Computed values

hydroxylated monoclinic ZrO2(-111), with 4.5 bridging OH per nm², surface Zr atom (bonded to 6 O, and to 2 O of the adsorbate; 1.1 Å below the adsorbate-free surface's top heavy atom) beside reacted acetylacetone (enol) (split into C5H7O2 (on Zr) and H (on O)), coverage 0.75 per nm² by r2SCAN on r2SCAN+rVV10 geometries (remark: other products may be lower) -> ground-state q$_{Bader}$(Zr) 2.72 e, net Bader charge of the core-ionized zirconium atom, core-hole charge included 2.75 e